Calculated properties

formula	space group	system	theory	electron affinity [eV]
BaCa3Ge2	Pmc21	(010) surface, 9.0 Å film	TM	2.58